First-principles data

Calculations on C on Si's site in beta-MoSi2 [P6222] with HSE06 hybrid DFT (remark: this charge state isn't settled) yield a nearest-neighbour distance dNN of C (neighbour: Si), charge 0 of 1.96 angstrom, an off-centre displacement of the C atom at charge 0 of 0.85 angstrom, a nearest-neighbour distance dNN of C (neighbour: Si), charge -2 of 1.91 angstrom, an off-centre displacement of the C atom at charge -2 of 1.20 angstrom, a nearest-neighbour distance dNN of C (neighbour: Si), charge -4 of 1.82 angstrom and an off-centre displacement of the C atom at charge -4 of 1.51 angstrom.
Calculations on interstitial C in GeSi3 [P-4m2] (an ordered alloy) with r2SCAN meta-GGA yield a nearest-neighbour distance dNN of C (neighbour: Si), charge +1 of 1.78 angstrom, a nearest-neighbour distance dNN of C (neighbour: Si), charge 0 of 1.75 angstrom and a nearest-neighbour distance dNN of C (neighbour: Si), charge -1 of 1.77 angstrom.